Computed values

With B3LYP-D4/C-PCM, we obtain for the fourth transition state in the aqueous oxidation of the Si-H bond of SiH(NH2)2-H (a cluster model of hydrogen-rich nitride or polysilazane) by HO2⁻ (3 further explicit waters, etchant at 1 mol/L, multistep oxidation; at this point: H-O forms, Si-H breaks, O-O breaks and H transfer) a Si(central)–H(leaving) bond length of 1.626 Å and an imaginary frequency (absolute value) of 717 cm^-1.

With ωB97X-D3(BJ), we obtain for the association complex formed by SiH3N(CH3)2 and SnCl4 in the gas phase before they exchange ligands to yield SiH2ClN(CH3)2 and SnHCl3 (S = 0) a scissile Si–H bond distance of 1.47 Å, a silicon-hydrogen bond order from Mayer analysis for the bond that the reaction breaks of 0.97, a scissile Sn–Cl bond distance of 2.33 Å, a tin-chlorine bond order from Mayer analysis for the bond that the reaction breaks of 0.90, a silicon–chlorine distance for the bond that the reaction forms of 3.20 Å and a Mayer bond index of the Si-Cl bond that the reaction creates of 0.06.

With B3LYP-D4/C-PCM, we obtain for the second transition state in the aqueous cleavage of the Si-H bond of SiH(NH2)2-H (a cluster model of hydrogen-rich nitride or polysilazane) by water (3 further explicit waters, in pure water, associative path; at this point: 2 H transfers) a Si(central)–H(leaving) bond length of 1.483 Å and an imaginary frequency (absolute value) of 414 cm^-1.

With B3LYP-D4/C-PCM, we obtain for the intermediate in the aqueous oxidation of the Si-H bond of Si(SiH3)3-H (a cluster model of silicon) by H2O2 (1 further explicit water, etchant at 1 mol/L, multistep oxidation; at this point: adduct) a Si(central)–H(leaving) bond length of 1.568 Å, a length of the new Si-O bond of 2.014 Å and an angle θ between the newly formed bond and the bond to the leaving group (LG) of 171 deg.